DFT results

crystal	symmetry	system	theory	remark	result
Zr₄CN	I4̄m2	in the Ti₄CN lattice	GGA-PBEsol	-	ρ0λ along c 15.55 10⁻¹⁶ Ω m²
RhNi2Al3	P-3m1	-	r²SCAN+rVV10	-	ρ0λ along c 7.551 10⁻¹⁶ Ω m²
ScHf₂Ir₃	P4/mmm	-	GGA-PBEsol	-	ρ0λ along c 7.268 10⁻¹⁶ Ω m²
Pd₃AgCu₂	P3̄m1	-	r²SCAN	-	ρ0λ along c 13.49 10⁻¹⁶ Ω m²
V₃Mo₂Rh	P4/mmm	-	r²SCAN	-	ρ0λ along c 17.00 10⁻¹⁶ Ω m²
Sr₂CuZnN	P4/mmm	-	r²SCAN	-	ρ0λ along c 7.994 10⁻¹⁶ Ω m²
BaMgCu	P4/nmm	-	r²SCAN	-	ρ0λ along c 24.11 10⁻¹⁶ Ω m²
HfNi₂Si₂	I4/mmm	-	r²SCAN	-	ρ0λ along c 7.110 10⁻¹⁶ Ω m²
SrPdCd₄	P6̄m2	-	r²SCAN	-	ρ0λ along c 9.495 10⁻¹⁶ Ω m²
Sr₂Al₃Ge	R3̄m	in the Sr₂Al₃Sn lattice	GGA-PBEsol	-	ρ0λ along c 14.78 10⁻¹⁶ Ω m²
Hf₂ZnGa	P4/mmm	-	GGA-PBEsol	doubtful: two programs disagree under PBEsol	ρ0λ along c 27.89 10⁻¹⁶ Ω m²
InLaCuGa₂	I4̄m2	-	r²SCAN	-	ρ0λ along c 21.14 10⁻¹⁶ Ω m²
Pd2Ag2Al	I4/mmm	-	r²SCAN	-	ρ0λ along c 10.66 10⁻¹⁶ Ω m²
AlB2-type ScB2	P6/mmm	-	r²SCAN	-	ρ0λ along c 12.19 10⁻¹⁶ Ω m²
CaRuCoSi2	I-4m2	-	r²SCAN	-	ρ0λ along c 10.97 10⁻¹⁶ Ω m²
YCuIn3	I4mm	-	r²SCAN	-	ρ0λ along c 56.36 10⁻¹⁶ Ω m²
MgY₂	P4/mmm	-	r²SCAN	-	ρ0λ along c 18.51 10⁻¹⁶ Ω m²
Ag3Au2Zn	P4/mmm	-	r²SCAN	-	ρ0λ along c 9.665 10⁻¹⁶ Ω m²
ScTiN	P6̄m2	in the ScZrN lattice	r²SCAN	-	ρ0λ along c 42.61 10⁻¹⁶ Ω m²
LaAgSb	I4₁md	-	r²SCAN	-	ρ0λ along c 44.56 10⁻¹⁶ Ω m²
SrPdSn3	I4mm	-	r²SCAN	-	ρ0λ along c 25.84 10⁻¹⁶ Ω m²
LaPdGe	P63/mmc	-	r²SCAN	-	ρ0λ along c 24.35 10⁻¹⁶ Ω m²
MoNi2P2	P-3m1	-	GGA-PBEsol	-	ρ0λ along c 71.58 10⁻¹⁶ Ω m²; νH 0.351; polycrystalline longitudinal sound velocity 6.573 km/s; vt (polycrystal) 3.148 km/s; Debye temperature (elastic) 450.5 K
RuNi₃Si₂	P4mm	-	GGA-PBEsol	-	ρ0λ along c 18.14 10⁻¹⁶ Ω m²
KCu₂As₂	I4/mmm	-	GGA-PBEsol	-	ρ0λ along c 18.64 10⁻¹⁶ Ω m²
Zr₃Mo₂	R3̄m	-	GGA-PBEsol	-	ρ0λ along c 7.319 10⁻¹⁶ Ω m²; νH 0.338; polycrystalline longitudinal sound velocity 5.009 km/s; vt (polycrystal) 2.480 km/s; Debye temperature (elastic) 310.8 K
Ti₂Pd₃Ag	P4mm	-	GGA-PBEsol	-	ρ0λ along c 33.30 10⁻¹⁶ Ω m²
MgCdCu	P4/nmm	in the MgAgCu lattice	r²SCAN	-	ρ0λ along c 11.11 10⁻¹⁶ Ω m²
LaIrGe	I41md	-	r²SCAN	-	ρ0λ along c 49.14 10⁻¹⁶ Ω m²
CuGaSn	P4/nmm	-	r²SCAN	-	ρ0λ along c 11.78 10⁻¹⁶ Ω m²
Mg₃ZnAg₂	P4/mmm	-	r²SCAN	-	ρ0λ along c 11.57 10⁻¹⁶ Ω m²
MgV₂Rh₃	P4/mmm	-	r²SCAN	-	ρ0λ along c 12.12 10⁻¹⁶ Ω m²